Calculations on a surface Al atom (bonded to 3 O, and to C of the adsorbate; level with the adsorbate-free surface's top heavy atom) beside reacted SiMe3(NMe2) (split into C4H12NSi (on Al and O) and CH3 (on Al)) on bare amorphous Al2O3 substrate (adsorbed at a surface density of 0.90 × 10¹⁴ per cm²) with r²SCAN on r²SCAN+rVV10 geometries (remark: one small patch, and a learned potential made the glass; other products may be lower) yield an Al Bader charge (ground state) of 2.43 e and a Bader charge of Al with the core hole (hole charge included) of 2.78 e.
With r²SCAN on r²SCAN+rVV10 geometries, we obtain for a surface Al atom (bonded to 3 N, and to Cl of the adsorbate; 1.7 Å below the adsorbate-free surface's top heavy atom) beside intact adsorbed HCl on AlN(0001), with three F for every four top Al atoms (coverage 1.00 per nm²) (remark: the slab has an unscreened polarization field; at best metastable, as a reacted form is lower; a bond of the surface opens) an Al Bader charge (ground state) of 2.40 e and a Bader charge of Al with the core hole (hole charge included) of 2.63 e.
Calculations on a surface Al atom (bonded to 9 Al, and to N of the adsorbate; 0.2 Å above the adsorbate-free surface's top heavy atom; one of 2 alike) beside the adsorbed product of the step N2H4 → NH2* + NH2* (N2H4 dissociates at its N-N bond) on pristine aluminum (111) substrate (adsorbed at a surface density of 0.91 × 10¹⁴ per cm²) with r²SCAN on r²SCAN+rVV10 geometries (remark: the product may have lower forms) yield an Al Bader charge (ground state) of 0.64 e and a Bader charge of Al with the core hole (hole charge included) of -0.60 e.
With DFT (r2SCAN), we obtain for an aluminum dopant on a gallium site complexed with an aluminum dopant on a gallium site (Al_Ga–Al_Ga) in hexagonal gallium(III) nitride (charge 0, atom: Al with 4 N at 1.89 to 1.90 Å, part of the defect) a net Bader charge on Al in the ground state of 2.41 e.
Calculations on (001) cleavage through a layer of substitutional Al on Mo sites in molybdenum disilicide in I4/mmm, no. 139 (C11b structure, 2.44 Al per nm² or 1 per 4 primitive cells of the plane, neutral cell, cut between atomic planes 1.33 Å apart, with Si outermost on both sides, with Al in the crystal before cleaving) with DFT (r2SCAN) yield a partial charge on aluminum from Bader analysis of 2.09 e, a shortest Al-Si interatomic distance of 2.629 angstrom and an expansion perpendicular to the sheet of 0.02 angstrom.